Computed values

compound & theory & remark & result \\
\hline
reaction between adsorbed cyclo[C(CH(CH3)2)CHCHC(CH2)CHCH] and adsorbed O that yields adsorbed cyclo[C(C(CH3)2)CHCHC(CH2)CHCH] and OH on Ru(0001) & rev-vdW-DF2 & - & C–H distance in the transition state, breaking bond 1.55 Å; forming H-O bond distance at the TS 1.08 Å; absolute value of the transition-state imaginary frequency, frozen slab 587 1/cm; Q_ads^TS (Bader, net) -1.05 e; ΔZPE‡ (forward) -0.13 eV \\
dissociation of adsorbed CH3C(CH3)OH into adsorbed CH3C(CH2)OH and H on Rh(111) & rev-vdW-DF2 & - & C–H distance in the transition state, breaking bond 1.46 Å; absolute value of the transition-state imaginary frequency, frozen slab 856 1/cm; Q_ads^TS (Bader, net) -0.03 e; ΔZPE‡ (forward) -0.14 eV \\
the reaction CH2C* + O* → CHC* + OH* on Ir(211) & rev-vdW-DF2 & a lower path, on which other bonds change too, may exist & C–H distance in the transition state, breaking bond 1.62 Å; forming H-O bond distance at the TS 1.09 Å; absolute value of the transition-state imaginary frequency, frozen slab 504 1/cm; Q_ads^TS (Bader, net) -0.93 e; ΔZPE‡ (forward) -0.14 eV \\
dissociation of adsorbed CH3C(O)CHCHCHCHCH into adsorbed CH2C(O)CHCHCHCHCH and H on Mo(110) & rev-vdW-DF2 & - & C–H distance in the transition state, breaking bond 1.46 Å; absolute value of the transition-state imaginary frequency, frozen slab 940 1/cm; Q_ads^TS (Bader, net) -2.22 e; ΔZPE‡ (forward) -0.15 eV \\
C2H4(ads) → CH2CH(ads) + H(ads) on Si-terminated RhSi(011) (MnP type, axes b < a < c) & rev-vdW-DF2 & - & C–H distance in the transition state, breaking bond 1.69 Å; absolute value of the transition-state imaginary frequency, frozen slab 799 1/cm; Q_ads^TS (Bader, net) -1.24 e; ΔZPE‡ (forward) -0.16 eV \\